## NaSrHgBi intermetallic (#131)
HSE06 results
computed direct gap Eg^dir: 0.43 eV